Simulation summary

1. Cd8Sb2Te5 (C2/c): r2SCAN+rVV10 formation energy from the elements -0.4 eV atom⁻¹
2. PtBe7Zn24Te32 (C2), (011) surface plane: r2SCAN γ_surf 0.3 J/m²
3. alpha-Rh2As: r2SCAN compression modulus 211 GPa
4. NaScSi2O6 (C2/c): PBEsol density 3.20 g cm⁻³, ΔE vs. competing phases -29 meV atom⁻¹